Computed values

hydroxylated (101) face of α-cristobalite SiO₂ with 4.9 OH nm⁻² present as single silanols, band of the bend of CH bonded to two C and Hf (mixed with the C-C stretch of CH bonded to two C and Hf; the highest in wavenumber of 6 such; 2 modes per cell) at the reacting site after the step O-H* + HfCp(NMe2)3 → O-Hf(C5H5)(NMe2)2* + HNMe2, in-plane cell area of 1.6 nm²
functional: r2SCAN+rVV10
remark: such values missed their lab check in r2SCAN+rVV10; the product may have lower forms
mean harmonic wavenumber weighted by IR intensity: 1466 cm-1
ν̃_harm with H replaced by ²H: 1349 cm-1

adsorbate-free Si(001)-(2x1), band of the scissor of SiH2 bonded to C and Si (mixed with the antisymmetric deformation of SiH3 bonded to Si; one mode per cell) at the reacting site after the step Si2H6(g) → Si2H5* + H* (at the two atoms of one dimer (bare Si and bare C)), in-plane cell area of 2.4 nm²
functional: GGA-PBEsol
remark: the product may have lower forms
harmonic wavenumber: 839 cm-1